{"compound": "InAl5P4Sb2", "space_group": "P3m1", "system": "Ga substituting for Al (site 1 of 5), 1 in 15", "method": "HSE", "ΔE_sub [eV]": 0.46}
{"compound": "Rb2TiF5", "space_group": "P4/mmm", "system": "Sn substituting for Ti, 1 in 4", "method": "WC", "ΔE_sub [eV]": 4.10}
{"compound": "trigonal ordered Cd0.125Zn0.875Te", "space_group": "P3m1, no. 156", "system": "indium at the zinc position (site 5 of 7), site fraction 1/21", "method": "MACE-MPA-0 (machine-learned potential)", "ΔE_sub [eV]": 0.55}
{"compound": "IrAl2O6", "space_group": "P42/mnm", "system": "Zn substituting for Al, 1 in 8", "method": "r²SCAN+SOC", "ΔE_sub [eV]": 5.75}
{"compound": "cubic InTe", "space_group": "Fm-3m, no. 225", "system": "ruthenium at the indium position, site fraction 1/16", "method": "optB86b-vdW", "remark": "doubtful: it includes the strain energy of another functional's geometry", "ΔE_sub [eV]": 0.80}
{"compound": "Ti4CoCu3", "space_group": "P4mm", "system": "Mo substituting for Ti (site 1 of 3), 1 in 16", "method": "r²SCAN+rVV10", "ΔE_sub [eV]": 0.21}
{"compound": "VNi2Si3", "space_group": "R3m", "system": "Ge substituting for Si (site 2 of 3), 1 in 12", "method": "GGA-PBEsol", "ΔE_sub [eV]": 0.46}
{"compound": "orthorhombic Y2BaO4", "space_group": "Cmcm, no. 63", "system": "actinium at the barium position, site fraction 1/4", "method": "HSE", "ΔE_sub [eV]": 0.15}
{"compound": "monoclinic ordered Mg0.25Zn0.75S", "space_group": "Cm, no. 8", "system": "mercury at the zinc position (site 1 of 3), site fraction 1/12", "method": "HSE", "remark": "doubtful: it includes the strain energy of another functional's geometry", "ΔE_sub [eV]": 1.53}
{"compound": "cubic InPd3", "space_group": "Pm-3m, no. 221", "system": "strontium at the indium position, site fraction 1/8", "method": "HSE", "ΔE_sub [eV]": 0.50}
{"compound": "rhombohedral AlBiO3", "system": "platinum at the bismuth position, site fraction 1/8", "method": "HSE", "ΔE_sub [eV]": 3.94}
{"compound": "YScN2", "space_group": "P2/m", "system": "C substituting for N (site 2 of 4), 1 in 12", "method": "N12", "remark": "doubtful: it includes the strain energy of another functional's geometry", "ΔE_sub [eV]": 3.70}
{"compound": "alpha-Ta2C", "space_group": "P-3m1", "system": "Ge substituting for Ta, 1 in 18", "method": "DFT-LDA", "remark": "doubtful: it includes the strain energy of another functional's geometry", "ΔE_sub [eV]": 3.14}
{"compound": "cubic AgPtNb6", "space_group": "Pm-3, no. 200", "system": "lithium at the silver position, site fraction 1/4", "method": "SG4", "ΔE_sub [eV]": 0.67}
{"compound": "orthorhombic WTiSi", "space_group": "Pnma, no. 62", "system": "magnesium at the titanium position, site fraction 1/8", "method": "TM", "remark": "doubtful: it includes the strain energy of another functional's geometry", "ΔE_sub [eV]": 1.94}
{"compound": "trigonal Sn3Sr9O2", "space_group": "P-3m1, no. 164", "system": "germanium at the tin position (site 2 of 2), site fraction 1/6", "method": "HSE", "remark": "doubtful: it includes the strain energy of another functional's geometry", "ΔE_sub [eV]": 0.72}
{"compound": "monoclinic SnS2", "space_group": "C2/m, no. 12", "system": "tellurium at the sulfur position, site fraction 1/24", "method": "r²SCAN+rVV10", "remark": "doubtful: it includes the strain energy of another functional's geometry", "ΔE_sub [eV]": 0.64}
{"compound": "orthorhombic Ti5Ge2Si", "space_group": "Fmmm, no. 69", "system": "indium at the silicon position, site fraction 1/4", "method": "r²SCAN", "ΔE_sub [eV]": 1.50}
{"compound": "trigonal Ga6Y2La", "space_group": "P-31m, no. 162", "system": "germanium at the gallium position, site fraction 1/18", "method": "HSE", "ΔE_sub [eV]": -0.16}
{"compound": "Ta4RhCo", "space_group": "P4/mcc", "system": "Fe substituting for Co, 1 in 4", "method": "HSE", "ΔE_sub [eV]": 1.05}
{"compound": "SrY2Sn9", "space_group": "P4/mmm", "system": "Hf substituting for Y, 1 in 4", "method": "rev-vdW-DF2", "remark": "doubtful: it includes the strain energy of another functional's geometry", "ΔE_sub [eV]": 2.14}
{"compound": "L12 TiAl3", "space_group": "Pm-3m", "system": "Mo substituting for Ti, 1 in 8", "method": "optPBE-vdW", "remark": "doubtful", "ΔE_sub [eV]": 1.19}
{"compound": "rhombohedral Zn3RuCa2", "space_group": "R-3m, no. 166", "system": "europium at the calcium position, site fraction 1/8", "method": "HSE", "ΔE_sub [eV]": 0.25}
{"compound": "Nb14VSn", "space_group": "P4/mmm", "system": "Ta substituting for Nb (site 3 of 5), 1 in 28", "method": "optB88-vdW", "remark": "doubtful: it includes the strain energy of another functional's geometry", "ΔE_sub [eV]": 0.05}